Simulation summary

r2SCAN on HSE06 geometries run on wurtzite AlN (#186), Hf-for-Al substitution paired with a Ti-for-Al substitution, charge -1, spin 3/2, about C1 symmetry, nucleus: Ti with 4 N at 2.07 to 2.18 Å, part of the defect and with the most spin (remark: the ground state is unsure) finished: atomic spin population (Voronoi partitioning) = 1.610 electrons
DFT (PBEsol) run on Si diffusion along the Σ17 (530)[001] symmetric tilt grain boundary in bcc W (remark: the same calculation in r2SCAN missed its lab check) finished: [001] diffusion activation energy, migration plus any defect formation = 2.05 eV, [3-50] diffusion activation energy, migration plus any defect formation = 3.15 eV
ωB97M-V/C-PCM//B3LYP-D4 run on H3PO4-mediated aqueous-phase cleavage of the Si-O bond at Si(OH)2-O in the ring Si(OH)2O(SiH2O)4, standing for SiO2, 1 M etchant, 3 more waters treated explicitly, associative channel (remark: this method missed its lab check) finished: G_rel of the 1st intermediate (adduct, T = 25 °C, referenced to separated reactants) = 37.1 kJ/mol
PBEsol (partly with r2SCAN force constants) + T-matrix and Boltzmann transport run on rutile SnO2 (#136), Cu interstitial, q = +2, S = 1/2, no electron-phonon scattering, orientational average (remark: the same calculation in r2SCAN missed its lab check on dopants that give free carriers; the defect's scattering is probably a little low; leaves out scattering by the defect's spin or reorientation) finished: critical defect density n_c for a 10% loss of lattice thermal conductivity (LTC) at 300 K = 1.4e+19 cm⁻³, critical defect density n_c for a 50% loss of lattice thermal conductivity (LTC) at 300 K = 2e+20 cm⁻³
r2SCAN meta-GGA run on h-BN, antisite N on the B sublattice, M_tot = 0 μ_B at q = 0, M_tot = 1 μ_B at q = -1 (remark: the same atoms are lower as another defect; such energies were too low in their lab check) finished: vertical excitation energy from the defect level to the CBM, initial charge state -1 = 2.35 eV, classical (Franck-Condon) emission energy for radiative hole capture at charge -1 = 2.44 eV
HSE06 ΔSCF on r2SCAN+rVV10 geometries run on dimerized Ge(100) (2×1) with a monolayer of H, one on each dimer atom, O atom (in C4H10AlO; bonded to C and Al) of the adsorbed product of the step Ge-H* + AlMe2(OiPr) → Ge-AlMe(OiPr)* + CH4, adsorption density 0.78 nm⁻² (remark: its lab check passed, but had no case like this; the product may have lower forms) finished: O 1s binding energy (referenced to the vacuum level of the adsorbate-free surface, calibrated to one measured line) = 535.72 eV
DD-PBE0 on HSE06 geometries run on monoclinic HfO2 (P21/c), Nb on Hf's site next to a vacancy of O, charge -3, spin 1, on the O site with 3 Hf at a mean 2.08 Å, about C1 symmetry, nucleus: O with 3 Hf at 2.07 to 2.15 Å, 2.83 Å from the atom with the most spin (remark: the ground state is unsure) finished: isotropic part of the ¹⁷O hyperfine tensor = -7.68 MHz, A_dip(¹⁷O) (A∥ = A_iso + 2A_dip) = -1.16 MHz, ¹⁷O quadrupole coupling constant = 1.72 MHz, atomic spin population (Voronoi partitioning) = 0.026 electrons
HSE06 ΔSCF on r2SCAN+rVV10 geometries run on Si(100)-(2×1) slab with one OH at the same end of every dimer in a row and one H at the opposite end, C atom (in a molecule with no bond to the surface; bonded to 2 O and C) of intact adsorbed EtCOOH, adsorption density 0.85 nm⁻² (remark: the surface is metastable, as it has a lower form; at best metastable, as a reacted form is lower; less sure, as electrons probably drifted into a level that the hole pulls down) finished: C 1s binding energy (referenced to the vacuum level of the adsorbate-free surface, calibrated to one measured line) = 293.71 eV